formula; symmetry; case; method; remark; result
cubic trimolybdenum silicide; No. 223; suspended (100)-oriented film, 0.92 nm in thickness,, 7 atomic layers, both faces Mo/Si-terminated, 300 K, current along the more conductive in-plane <100> axis; RPBE on rescaled r2SCAN geometries; not checked against measurements; "ballistic conductance per unit width G/W 8.45 G₀/nm; area-specific ballistic conductance G_bal/A 0.709 ×10¹⁵ S/m²; ballistic conductance per area normalized to the bulk value 0.882; σ/σ_bulk in the constant relaxation time approximation with τ = τ_bulk 0.579"
hexagonal tantalum disilicide; No. 180; suspended (10-11)-oriented film, 1.13 nm in thickness,, 29 atomic layers, both faces Si-terminated and cut 0.67 Å above the next Si layer, 300 K, current along [11-2-3]; RPBE on rescaled r2SCAN geometries; not checked against measurements; "ballistic conductance per unit width G/W 4.04 G₀/nm; area-specific ballistic conductance G_bal/A 0.275 ×10¹⁵ S/m²; ballistic conductance per area normalized to the bulk value 0.739; σ/σ_bulk in the constant relaxation time approximation with τ = τ_bulk 0.350"
orthorhombic nickel monosilicide; No. 62; suspended (010)-oriented film, 0.67 nm in thickness,, 4 atomic layers, with 3.5 Cl atoms/nm² adsorbed in an ordered layer on the top face, 300 K, current along [001]; r2SCAN meta-GGA; not checked against measurements; "ballistic electrical conductance per unit width with a rigid -0.2 eV shift of the Fermi level 3.11 G₀/nm; ballistic electrical conductance per unit width with a rigid -0.1 eV shift of the Fermi level 3.07 G₀/nm; ballistic electrical conductance per unit width with a rigid +0.1 eV shift of the Fermi level 2.86 G₀/nm; ballistic electrical conductance per unit width with a rigid +0.2 eV shift of the Fermi level 3.67 G₀/nm"
cubic hafnium nitride; No. 225; suspended (100)-oriented film, 2.93 nm in thickness,, 13 atomic layers, 300 K, current along [011]; PBEsol + non-self-consistent spin-orbit coupling on rescaled r2SCAN geometries; not checked against measurements; "ballistic electrical conductance per unit width with a rigid -0.2 eV shift of the Fermi level 35.8 G₀/nm; ballistic electrical conductance per unit width with a rigid -0.1 eV shift of the Fermi level 37.2 G₀/nm; ballistic electrical conductance per unit width with a rigid +0.1 eV shift of the Fermi level 38.6 G₀/nm; ballistic electrical conductance per unit width with a rigid +0.2 eV shift of the Fermi level 39.7 G₀/nm"
orthorhombic palladium monosilicide; No. 62; suspended (001)-oriented film, 1.23 nm in thickness,, 16 atomic layers, both faces Si-terminated and cut 0.73 Å above the next Pd layer, 300 K, current along [010]; r2SCAN meta-GGA; not checked against measurements; "ballistic conductance per unit width G/W 8.79 G₀/nm; area-specific ballistic conductance G_bal/A 0.555 ×10¹⁵ S/m²; ballistic conductance per area normalized to the bulk value 1.13; σ/σ_bulk in the constant relaxation time approximation with τ = τ_bulk 0.748"
Rh; Fm-3m; free-standing 1.21 nm thick (110) film, 9 atomic layers, with 9.8 F atoms/nm² adsorbed in an ordered layer on the top face, 300 K, current along [001]; r2SCAN meta-GGA; "not checked against measurements; magnetic here, unlike the bulk, perhaps spuriously; functionals differ widely on its moments"; "ballistic conductance per unit width G/W 15.4 G₀/nm; area-specific ballistic conductance G_bal/A 0.988 ×10¹⁵ S/m²; ballistic conductance per area normalized to the bulk value 0.415; σ/σ_bulk in the constant relaxation time approximation with τ = τ_bulk 0.200; majority-spin fraction of the ballistic conductance 53 %; ballistic conductance normalized to the clean-film value in the same crystallographic direction 0.679"
cubic titanium nitride; No. 225; suspended (100)-oriented film, 1.06 nm in thickness,, 5 atomic layers, with 5.6 N atoms/nm² adsorbed in an ordered layer on the top face, 300 K, current along [011]; r2SCAN meta-GGA; "not checked against measurements; the adsorbed layer is unstable against desorbing as molecules"; "ballistic electrical conductance per unit width with a rigid -0.2 eV shift of the Fermi level 13.4 G₀/nm; ballistic electrical conductance per unit width with a rigid -0.1 eV shift of the Fermi level 14.2 G₀/nm; ballistic electrical conductance per unit width with a rigid +0.1 eV shift of the Fermi level 15.1 G₀/nm; ballistic electrical conductance per unit width with a rigid +0.2 eV shift of the Fermi level 15.2 G₀/nm"
tetragonal tungsten disilicide; No. 139; suspended (110)-oriented film, 2.95 nm in thickness,, 13 atomic layers, 300 K, current along [1-1-1]; PBEsol + non-self-consistent spin-orbit coupling on rescaled r2SCAN geometries; not checked against measurements; "ballistic electrical conductance per unit width with a rigid -0.2 eV shift of the Fermi level 10.9 G₀/nm; ballistic electrical conductance per unit width with a rigid -0.1 eV shift of the Fermi level 9.27 G₀/nm; ballistic electrical conductance per unit width with a rigid +0.1 eV shift of the Fermi level 8.99 G₀/nm; ballistic electrical conductance per unit width with a rigid +0.2 eV shift of the Fermi level 9.46 G₀/nm"
tetragonal ditantalum silicide; No. 140; suspended (101)-oriented film, 1.17 nm in thickness,, 18 atomic layers, both faces Ta-terminated and cut 0.34 Å above the next Si layer, 300 K, current along [010]; RPBE on rescaled r2SCAN geometries; not checked against measurements; "ballistic electrical conductance per unit width with a rigid -0.2 eV shift of the Fermi level 4.49 G₀/nm; ballistic electrical conductance per unit width with a rigid -0.1 eV shift of the Fermi level 4.45 G₀/nm; ballistic electrical conductance per unit width with a rigid +0.1 eV shift of the Fermi level 3.90 G₀/nm; ballistic electrical conductance per unit width with a rigid +0.2 eV shift of the Fermi level 4.18 G₀/nm"
Al2Sc; Fd-3m; free-standing 1.07 nm thick (100) film, 11 atomic layers, both faces Al-terminated, 300 K, current along the more conductive in-plane <110> axis; PBEsol on rescaled r2SCAN geometries; not checked against measurements; "ballistic electrical conductance per unit width with a rigid -0.2 eV shift of the Fermi level 4.74 G₀/nm; ballistic electrical conductance per unit width with a rigid -0.1 eV shift of the Fermi level 5.11 G₀/nm; ballistic electrical conductance per unit width with a rigid +0.1 eV shift of the Fermi level 5.39 G₀/nm; ballistic electrical conductance per unit width with a rigid +0.2 eV shift of the Fermi level 5.88 G₀/nm"
cubic tantalum; No. 229; suspended (111)-oriented film, 2.96 nm in thickness,, 31 atomic layers, 300 K, current along [10-1]; PBEsol + non-self-consistent spin-orbit coupling on rescaled r2SCAN geometries; "not checked against measurements; functionals differ widely on its moments"; "ballistic electrical conductance per unit width with a rigid -0.2 eV shift of the Fermi level 34.0 G₀/nm; ballistic electrical conductance per unit width with a rigid -0.1 eV shift of the Fermi level 30.4 G₀/nm; ballistic electrical conductance per unit width with a rigid +0.1 eV shift of the Fermi level 27.6 G₀/nm; ballistic electrical conductance per unit width with a rigid +0.2 eV shift of the Fermi level 26.8 G₀/nm"
trigonal Al3Ni2; No. 164; suspended (10-10)-oriented film, 0.42 nm in thickness,, 4 atomic layers, both faces Al-terminated, 300 K, current along [1-210]; r2SCAN meta-GGA; "not checked against measurements; very sensitive to the Fermi level"; "ballistic conductance per unit width G/W 2.14 G₀/nm; area-specific ballistic conductance G_bal/A 0.399 ×10¹⁵ S/m²; ballistic conductance per area normalized to the bulk value 0.702; σ/σ_bulk in the constant relaxation time approximation with τ = τ_bulk 0.482"
cubic cobalt monosilicide; No. 198; suspended (110)-oriented film, 0.62 nm in thickness,, 12 atomic layers, both faces Si-terminated and cut 0.58 Å above the next Co/Si layer, with 3.7 F atoms/nm² adsorbed in an ordered layer on the top face, 300 K, current along [001]; RPBE on rescaled r2SCAN geometries; "not checked against measurements; functionals differ widely on its moments"; "ballistic electrical conductance per unit width with a rigid -0.2 eV shift of the Fermi level 2.10 G₀/nm; ballistic electrical conductance per unit width with a rigid -0.1 eV shift of the Fermi level 2.40 G₀/nm; ballistic electrical conductance per unit width with a rigid +0.1 eV shift of the Fermi level 1.94 G₀/nm; ballistic electrical conductance per unit width with a rigid +0.2 eV shift of the Fermi level 2.21 G₀/nm"
tetragonal copper dialuminide; No. 140; suspended (110)-oriented film, 3.11 nm in thickness,, 29 atomic layers, both faces Al-terminated and cut 1.35 Å above the next Al layer, with 4.9 H atoms/nm² adsorbed in an ordered layer on the top face, 300 K, current along [1-1-1]; RPBE on rescaled r2SCAN geometries; not checked against measurements; "ballistic conductance per unit width G/W 28.0 G₀/nm; area-specific ballistic conductance G_bal/A 0.685 ×10¹⁵ S/m²; ballistic conductance per area normalized to the bulk value 0.705; σ/σ_bulk in the constant relaxation time approximation with τ = τ_bulk 0.530; ballistic conductance normalized to the clean-film value in the same crystallographic direction 0.854"
OsAl; Pm-3m; free-standing 1.05 nm thick (100) film, 7 atomic layers, both faces Al-terminated, 300 K, current along [011]; PBEsol on rescaled r2SCAN geometries; not checked against measurements; "ballistic conductance per unit width G/W 12.3 G₀/nm; area-specific ballistic conductance G_bal/A 0.910 ×10¹⁵ S/m²; ballistic conductance per area normalized to the bulk value 0.664; σ/σ_bulk in the constant relaxation time approximation with τ = τ_bulk 0.540"
ZrSi2; Cmcm; free-standing 1.19 nm thick (110) film, 20 atomic layers, both faces Si-terminated and cut 0.37 Å above the next Si layer, 300 K, current along [001]; r2SCAN meta-GGA; not checked against measurements; "ballistic electrical conductance per unit width with a rigid -0.2 eV shift of the Fermi level 4.58 G₀/nm; ballistic electrical conductance per unit width with a rigid -0.1 eV shift of the Fermi level 3.81 G₀/nm; ballistic electrical conductance per unit width with a rigid +0.1 eV shift of the Fermi level 4.33 G₀/nm; ballistic electrical conductance per unit width with a rigid +0.2 eV shift of the Fermi level 4.36 G₀/nm"
tetragonal tantalum arsenide; No. 109; suspended (001)-oriented film, 4.1 nm in thickness,, 28 atomic layers, unlike faces with the top one Ta-terminated, 300 K, current along the less conductive in-plane <100> axis; PBEsol on rescaled r2SCAN geometries; "not checked against measurements; the relaxation wasn't fully converged"; "ballistic conductance per unit width G/W 9.61 G₀/nm; area-specific ballistic conductance G_bal/A 0.183 ×10¹⁵ S/m²; ballistic conductance per area normalized to the bulk value 4.50; σ/σ_bulk in the constant relaxation time approximation with τ = τ_bulk 3.35; majority-spin fraction of the ballistic conductance 52 %"
trigonal ditantalum nitride; No. 164; suspended (0001)-oriented film, 1.96 nm in thickness,, 12 atomic layers, both faces Ta-terminated and cut 1.26 Å above the next N layer, 300 K, current along [1-100]; PBEsol + non-self-consistent spin-orbit coupling on rescaled r2SCAN geometries; not checked against measurements; "ballistic conductance per unit width G/W 14.6 G₀/nm; area-specific ballistic conductance G_bal/A 0.580 ×10¹⁵ S/m²; ballistic conductance per area normalized to the bulk value 0.879; σ/σ_bulk in the constant relaxation time approximation with τ = τ_bulk 0.606"
hexagonal molybdenum phosphide; No. 187; suspended (11-20)-oriented film, 0.65 nm in thickness,, 4 atomic layers, with 5.6 N atoms/nm² adsorbed in an ordered layer on the top face, 300 K, current along [0001]; r2SCAN meta-GGA; "not checked against measurements; magnetic here, unlike the bulk, perhaps spuriously; functionals differ widely on its moments"; "ballistic conductance per unit width G/W 2.61 G₀/nm; area-specific ballistic conductance G_bal/A 0.313 ×10¹⁵ S/m²; ballistic conductance per area normalized to the bulk value 0.426; σ/σ_bulk in the constant relaxation time approximation with τ = τ_bulk 0.160; majority-spin fraction of the ballistic conductance 54 %; ballistic conductance normalized to the clean-film value in the same crystallographic direction 0.560"
PtSi; Pnma; free-standing 0.84 nm thick (100) film, 12 atomic layers, both faces Si-terminated and cut 0.96 Å above the next Pt layer, 300 K, current along [001]; PBEsol + non-self-consistent spin-orbit coupling on rescaled r2SCAN geometries; not checked against measurements; ballistic electrical conductance per unit width with a rigid +0.2 eV shift of the Fermi level 3.73 G₀/nm
tetragonal Al3Os2; No. 139; suspended (110)-oriented film, 1.76 nm in thickness,, 8 atomic layers, 300 K, current along [1-10]; RPBE on rescaled r2SCAN geometries; not checked against measurements; "ballistic conductance per unit width G/W 12.1 G₀/nm; area-specific ballistic conductance G_bal/A 0.525 ×10¹⁵ S/m²; ballistic conductance per area normalized to the bulk value 0.942; σ/σ_bulk in the constant relaxation time approximation with τ = τ_bulk 0.515"
Re; P63/mmc; free-standing 0.89 nm thick (0001) film, 4 atomic layers, 300 K, current along [1-100]; RPBE on rescaled r2SCAN geometries; not checked against measurements; "ballistic electrical conductance per unit width with a rigid -0.2 eV shift of the Fermi level 15.8 G₀/nm; ballistic electrical conductance per unit width with a rigid -0.1 eV shift of the Fermi level 15.6 G₀/nm; ballistic electrical conductance per unit width with a rigid +0.1 eV shift of the Fermi level 12.3 G₀/nm; ballistic electrical conductance per unit width with a rigid +0.2 eV shift of the Fermi level 12.1 G₀/nm"
cubic osmium monosilicide; No. 221; suspended (110)-oriented film, 0.42 nm in thickness,, 2 atomic layers, 300 K, current along [1-10]; PBEsol + non-self-consistent spin-orbit coupling on rescaled r2SCAN geometries; not checked against measurements; "ballistic electrical conductance per unit width with a rigid -0.2 eV shift of the Fermi level 4.92 G₀/nm; ballistic electrical conductance per unit width with a rigid -0.1 eV shift of the Fermi level 4.24 G₀/nm; ballistic electrical conductance per unit width with a rigid +0.1 eV shift of the Fermi level 5.42 G₀/nm; ballistic electrical conductance per unit width with a rigid +0.2 eV shift of the Fermi level 5.80 G₀/nm"
cubic niobium; No. 229; suspended (111)-oriented film, 1.82 nm in thickness,, 19 atomic layers, 300 K, current along [10-1]; PBEsol + non-self-consistent spin-orbit coupling on rescaled r2SCAN geometries; "not checked against measurements; functionals differ widely on its moments"; "ballistic conductance per unit width G/W 14.7 G₀/nm; area-specific ballistic conductance G_bal/A 0.631 ×10¹⁵ S/m²; ballistic conductance per area normalized to the bulk value 0.330; σ/σ_bulk in the constant relaxation time approximation with τ = τ_bulk 0.133"